DFT results

Task: estimate the RPBE//r2SCAN+rVV10 result for the ligand transfer F* + AlCl3 → Cl* + AlFCl2, which hands Cl to a top Ga atom (originally bonded to 3 F and 2 O) on fluorinated β-Ga₂O₃ (010) surface with an F coverage of 11.6 nm⁻² (in-plane supercell area: 1.37 nm2) (remark: r2SCAN+rVV10 missed its lab check on barriers; a higher saddle may lie on the way; a more strongly bound state lies off this path; the surface is metastable, as it has a lower form).
Answer: highest overall barrier between any state and a later state, with the desorption step counted 1.03 eV

Task: estimate the PBEsol ΔSCF on r2SCAN+rVV10 geometries result for a surface Ga atom (bonded to 4 O, and to O of the adsorbate; 2.2 Å below the adsorbate-free surface's top heavy atom) beside the adsorbed product of the step O-InCl2* + H2O → O-InCl(OH)* + HCl (earlier: InCl3 monomer binds at O-H and loses Cl as HCl) on amorphous InGaZnO₄ surface with OH at an areal density of 6.9 nm⁻² (adsorbate coverage of 0.86 per nm²) (remark: its lab check passed, but had no case like this; one small patch, and a learned potential made the glass; the surface is metastable, as it has a lower form; the product may have lower forms).
Answer: gallium 2p3/2 core-electron binding energy shift (ΔCEBE) from the same level in the substrate 0.06 eV

Task: estimate the DFT (r2SCAN) result for an In atom (bonded to 5 O; 3.92 Å from the defect) at an O vacancy holding two H (charge +2; as one H on metal and a hydroxyl; the missing O was bonded to 4 In; nearest metals In at 1.9 Å, In at 2.4 Å, In at 2.5 Å, In at 2.9 Å and Zn at 3.5 Å) in amorphous In-Zn mixed oxide with a molar In-to-Zn ratio of 2:1 (remark: not checked against measurements; a learned potential made the glass; without the cell's charged background, about 0.2 eV higher per unit of positive charge; with the core hole its sign may differ).
Answer: ΔEB(In 1s, initial state) with respect to the pristine-film In average -0.11 eV and initial-state In 1s core-level binding energy shift relative to the same atom in the defect-free structure 0.19 eV

Task: estimate the DFT (r2SCAN) result for cerium-doped, cation-deficient ZnO, hexagonal BN-like polymorph with planarity enforced, 4.17% dopant and 4.17% compensating vacancies on cation sites (fully relaxed, single Zn₄₄Ce₂O₄₈ SQS) (remark: not checked against measurements).
Answer: ΔE relative to wurtzite 123.5 meV per formula unit